Simulation summary

At the r2SCAN meta-GGA level, monoclinic CdAlS₂Cl in P2/m (at 4.5 GPa) shows a longest distance from S to its first shell of neighbours of 2.491 Å and a change in volume of -8.010 %.

According to r²SCAN+D3(BJ), monoclinic VMo₃Te₂S₆ in Pm (uniaxial strain ε = -0.8% along [100]) has a longest distance from S to its first shell of neighbours of 2.538 Å and a mean transverse strain of 0.272 %.